MgSc2Zn in No. 123, point defect Sc_Mg^{0}, 32-atom simulation cell by r²SCAN => near-Fermi-level density of states (DOS, window half-width ≈ 0.4 eV) 0.966 states/eV per atom
W4MoC5 in P-6m2, O substituting for C (site 1 of 3), 20% O by vdW-DF2 => near-Fermi-level density of states (DOS, window half-width ≈ 0.4 eV) 0.185 states/eV per atom
TaPt3Se8 in No. 164, point defect Cl_Se (site 2 of 4), on 1 of 24 sublattice sites by r²SCAN => near-Fermi-level density of states (DOS, window half-width ≈ 0.4 eV) 0.337 states/eV per atom
UNi4Zn in F-43m, In substituting for Zn, 1 in 4 by r²SCAN => near-Fermi-level density of states (DOS, window half-width ≈ 0.4 eV) 1.362 states/eV per atom
Pt2GeSi in Pmc21, neutral Pt vacancy (site 3 of 4), 32-atom cell by r²SCAN => near-Fermi-level density of states (DOS, window half-width ≈ 0.4 eV) 0.252 states/eV per atom
TiNb2Ru4Al in No. 166, point defect C_i^{0}, 32-atom simulation cell by r²SCAN+SOC => near-Fermi-level density of states (DOS, window half-width ≈ 0.4 eV) 0.357 states/eV per atom
ZrNb2N3 in P-6m2, S substituting for N (site 1 of 3), 1 in 24 by HSE06 => near-Fermi-level density of states (DOS, window half-width ≈ 0.4 eV) 0.231 states/eV per atom
PtNi3Ge2 in No. 99, point defect Ga_Ge (next to 5 Ni and 4 Pt), on 1 of 8 sublattice sites by HSEsol => near-Fermi-level density of states (DOS, window half-width ≈ 0.4 eV) 0.142 states/eV per atom
Ta3W4Cr in P4/mmm, V substituting for W (14-fold site), 1 in 16 by r²SCAN => near-Fermi-level density of states (DOS, window half-width ≈ 0.4 eV) 0.619 states/eV per atom
Zr3CrAl2C2 in P3m1, Fe substituting for Cr, 1 in 4 by HSE06 => near-Fermi-level density of states (DOS, window half-width ≈ 0.4 eV) 0.286 states/eV per atom, spin polarization near E_F 6.57 %, net spin magnetic moment per cell 10.15 μ_B, highest spin magnetic moment among all atomic sites 3.324 μ_B
BaCu2Si in R-3m, Ni substituting for Cu, 1 in 16 by vdW-DF-C09 => near-Fermi-level density of states (DOS, window half-width ≈ 0.4 eV) 0.459 states/eV per atom
MgYSc4Se8 in R3m by GGA-PBEsol => near-Fermi-level density of states (DOS, window half-width ≈ 0.4 eV) 0.485 states/eV per atom